Ca₃Ag₂Zn₂P₄ (P3̄m1)
functional: TPSS
D(E) averaged from about 0.4 eV below to about 0.4 eV above EF: 0.091 states/eV per atom

C₁₀H₈Br₂F₂Sb₂Pd (P1̄)
functional: HSE06
D(E) averaged from about 0.4 eV below to about 0.4 eV above EF: 0.122 states/eV per atom